Formula & Case & Functional & Remark & Result \\
\hline
low-density amorphous InGaZnO₄ (mass density 4.75 g/cm³) containing an H_i defect & N = 168 atoms, sample 4 & HISS + transition-state theory with r²SCAN prefactors & a learned potential made the glass; the activation energy is too high, to judge by measurements & activation energy of the defect's diffusivity (charge +1, 100 to 400 °C) 1.50 eV; log10 of the diffusivity's Arrhenius prefactor in cm²/s (charge +1, 100 to 400 °C) -1.8 \\
an O vacancy in amorphous In-Ga-Zn oxide (In:Ga:Zn = 3:2:1) & 174-atom sample no. 5 & HSE06 (relaxed in HSE06) + transition-state theory with r²SCAN prefactors & a learned potential made the glass; not checked against measurements & activation energy of the defect's diffusivity (charge +2, 100 to 400 °C) 1.35 eV; log10 of the diffusivity's Arrhenius prefactor in cm²/s (charge +2, 100 to 400 °C) -1.1 \\
oxygen vacancy in 4:2:3 amorphous In-Ga-Zn oxide (In:Ga:Zn cation ratio) & sample average & r²SCAN + transition-state theory & a learned potential made the glass; not checked against measurements & activation energy of the defect's diffusivity (charge +2, 100 to 400 °C) 1.30 eV \\
oxygen vacancy in 1:3:6 amorphous In-Ga-Zn oxide (In:Ga:Zn cation ratio) & N = 154 atoms, sample 4 & r²SCAN + transition-state theory & a learned potential made the glass; not checked against measurements; corrected for the glass's own relaxation & activation energy of the defect's diffusivity (charge +2, 100 to 400 °C) 1.05 eV; log10 of the diffusivity's Arrhenius prefactor in cm²/s (charge +2, 100 to 400 °C) -1.0 \\